Computed values

1. Ca2LaYTe4 [P2/m]: r2SCAN+rVV10 number of 5d electrons per lanthanum atom in filled states 2.3, number of 4f electrons per lanthanum atom in filled states 0.2, normalized first moment of the occupied La 4f projected density of states about E<sub>F</sub> -2.50 eV, number of 4d electrons per yttrium atom in filled states 2.1, number of 5s electrons per tellurium atom in filled states 1.7, normalized first moment of the occupied Te 5s projected density of states about E<sub>F</sub> -12.43 eV
2. tetragonal Ni<sub>2</sub>B [I4/mcm, #140]: r2SCAN mean interband ε″ (800–2500 nm) 27
3. tetragonal TaMo<sub>2</sub>Cr [P4mm, #99]: r2SCAN g(E<sub>F</sub>) 0.45 per eV per atom
4. orthorhombic K<sub>2</sub>Pd<sub>3</sub>S<sub>4</sub> [Fddd, #70]: r2SCAN compression modulus 28 GPa
5. ZrSe2 [P-6m2]: r2SCAN with spin–orbit coupling spin splitting of the valence band 0.00 meV, conduction band spin-splitting energy 14 meV
6. monoclinic Al<sub>2</sub>Te<sub>4</sub>O<sub>11</sub> [P2<sub>1</sub>/c, #14]: r2SCAN electron band mass 5.40 m_0
7. cubic Nb<sub>6</sub>RhPt [Pm-3, #200]: r2SCAN interband imaginary permittivity ε″ at 0.5 eV 124, interband imaginary permittivity ε″ at 0.75 eV 88, interband imaginary permittivity ε″ at 1 eV 62, interband imaginary permittivity ε″ at 1.25 eV 53, interband imaginary permittivity ε″ at 1.5 eV 51, interband imaginary permittivity ε″ at 2 eV 35
8. orthorhombic TiVSi [Pnma, #62]: r2SCAN magnitude of the V quadrupole coupling constant 3.03 MHz, highest ν<sub>NQR</sub>(V) 0.648 MHz, EFG V<sub>zz</sub> (Si) -2.26 ×10²¹ V/m², Si quadrupolar asymmetry parameter η<sub>Q</sub> 0.79
9. hexagonal Fe<sub>2</sub>P [P-62m, #189]: r2SCAN reflectance at 450 nm 54 %, reflectance at 550 nm 54 %, reflectance at 633 nm 56 %, reflectance at 650 nm 57 %
10. orthorhombic Ti<sub>5</sub>WRu<sub>6</sub> [Immm, #71]: r2SCAN mean interband ε″ (800–2500 nm) 32
11. CsTl2PbCl5 [Immm]: r2SCAN+rVV10 calculated spin-orbit-corrected direct band-gap energy 2.38 eV
12. K2VBr4Cl2 [C2/m]: r2SCAN+U+rVV10 shifted to the HSE06 gap RI (long-wavelength limit) 2.08, electronic contribution to the dielectric constant 4.33, index of refraction at 589 nm 2.53, long-wavelength refractive-index anisotropy 0.119, refractive-index anisotropy at 589 nm 0.484, E<sub>onset</sub> (direct absorption, α = 1/μm) 2.12 eV